First-principles data

## Mg₃Rh₃Sb (space group R-3m, No. 166)
HSE06 results
calculated fundamental gap including spin–orbit effects: 0.00 eV

## Mn₂Pd₉Zn (space group P4/mmm, No. 123)
r2SCAN results
bare plasma frequency ωpl: 3.97 eV
rms electron group velocity at EF: 3.05 ×10⁵ m/s
product of electrical resistivity ρ and carrier mean free path λ: 11.6 ×10⁻¹⁶ Ω m²
min. plasma freq.: 3.15 eV
ħω_p (max): 4.32 eV
electrical resistivity times electron mean free path (ρ·λ) for transport along the best axis: 9.87 ×10⁻¹⁶ Ω m²

## PaCo₂Ir (space group P4/mmm, No. 123)
r2SCAN results
saturation magnetisation μ_0M_s: 0.30 T
spin polarisation P(EF): -69 %

## Li₂PbUSe₄ (space group P2/m, No. 10)
r2SCAN results
nearest-neighbour U–Se distance: 2.79 Å
nearest-neighbour Li–Se distance: 2.81 Å
nearest-neighbour Pb–Se distance: 3.03 Å